Calculated properties

Ba2InSbP (P21/m) by PBEsol+D3(BJ) (remark: doubtful: it includes the strain energy of another functional's geometry) -> formation energy -0.78 eV per atom
Ta₂ScLuN₄O₂ (Fmm2) by MACE-MPA-0+D3(BJ) (machine-learned potential) -> lowest optical phonon at the zone centre (negative if imaginary) -229.2 cm⁻¹
ordered Si₀.₅Ge₀.₅O₂ (I4̄) by DFT-HSE06 -> volume 15.8 Å³ per atom
GaK₂BSe₄ (Ama2) by DFT-PBEsol -> hole mass (harmonic mean over directions) 0.853 m_e
CsLaSeTe (R3m) by BLYP -> electron effective mass 0.76 electron masses
Fe₂CrCSn (P4/mmm), under biaxial strain of -2% in the (001) plane by DFT-PBEsol -> volume 11.0 Å³ per atom
VTlBr₆ (F4̄3m) by evGW@r2SCAN -> theoretical band gap 2.81 eV
Ag₆Si (R3̄m) by DFT-r2SCAN -> density of states within about 0.2 eV of the Fermi level 0.253 states/eV per atom
SrCaHf2O6 (P4/mmm) by DFT-r2SCAN -> formation energy -3.65 eV per atom
PtZrS₄ (I4₁md) by DFT-PBEsol -> formation energy -0.71 eV per atom
Zn₃CdSiO₆ (R3m) by SevenNet-l3i5 (machine-learned potential) -> formation energy -1.35 eV per atom
Nb₄Li₄SO₇ (Cm), under biaxial strain of +0.75% in the (001) plane by DFT-r2SCAN -> lattice constant a 22.60 Å, lattice constant b 2.982 Å, lattice constant c 5.103 Å, density 5.367 g/cm³, mean distance to the nearest neighbour 2.105 Å, shortest distance from Nb to its first shell of neighbours 2.106 Å
Pt₃Rh₂Fe (Cm), at the lattice parameters of FeCo₂Pt₃ by DFT-r2SCAN (remark: doubtful) -> density of states within about 0.2 eV of the Fermi level 1.114 states/eV per atom, spin polarisation near the Fermi level -4.49 %, largest spin moment on one atom 3.055 μB
LaPbPSe (R3m) by DFT-HSE06 -> density 6.548 g/cm³, mean distance to the nearest neighbour 2.965 Å, lattice constant a 4.287 Å, lattice constant c 21.80 Å, mean distance from the Pb site to its 6 nearest neighbours 3.158 Å
OsCrNb₄B₄ (P4/m) by DFT-r2SCAN -> density 9.373 g/cm³, mean distance to the nearest neighbour 2.193 Å, lattice constant a 5.944 Å, lattice constant c 3.295 Å, mean distance from the Os site to its 12 nearest neighbours 2.649 Å
HfRhAgSn (F-43m), on the lattice of TiRhAgSn by LAK -> theoretical band gap 0.00 eV
Ti2Ir3Ru3 (P-3m1) by MACE-MPA-0 (machine-learned potential) -> formation energy -0.47 eV per atom
C6H11NSe5 (P1) by PBE0 -> theoretical band gap 3.09 eV
RuMnTa₂ (P4/mmm) by PET-OMat-S (machine-learned potential) -> bulk modulus 243 GPa
Mo₄NiNb (Cmmm) by DFT-PBEsol -> lowest optical phonon at the zone centre (negative if imaginary) 114.8 cm⁻¹
PdRhSrO₆ (P312) by N12 -> formation energy -0.95 eV per atom
Cr₂MoNbN₂ (P4mm), (001) biaxial strain, ε_∥ = -1.5%, ε_⊥ = 0 by DFT-r2SCAN -> theoretical band gap 0.00 eV
In₄Ag₄Se₅S₃ (P1), under biaxial strain of +1% in the (001) plane by DFT-r2SCAN -> theoretical smallest direct gap 0.673 eV
RuMoNb₆ (Fmmm) by DFT-r2SCAN -> lattice constant a 6.458 Å, lattice constant b 6.460 Å, lattice constant c 13.07 Å, density 9.189 g/cm³, mean distance to the nearest neighbour 2.791 Å
AlPO2Se2 (P1) by DFT-PBEsol -> transverse speed of sound in a polycrystal 2.280 km/s, elastic Debye temperature 272.2 K
PbAlFe₁₄ (Cmmm) by DFT-PBEsol -> volume 11.8 Å³ per atom
Rh₃Li₂NaTe₆ (R3̄) by DFT-r2SCAN -> volume 23.4 Å³ per atom
Cd₆BeS₇ (R3m) by DFT-PBEsol -> electron effective mass 0.14 electron masses
Y3Ni2MnAl3 (P-62m) by DFT-PBEsol -> magnetic moment 0.33 μB per atom
Zn₂Rh₄HfLi (P4/mmm) by PET-MAD-S 1.6 (machine-learned potential) -> lowest optical phonon at the zone centre (negative if imaginary) 86.11 cm⁻¹
C5N4 (R3c) by PBEsol+D3(BJ) (remark: doubtful) -> electron effective mass 3.34 electron masses
Sn₂AlZnBa₃ (Imm2) by HISS+SOC -> density of states within about 0.2 eV of the Fermi level 0.415 states/eV per atom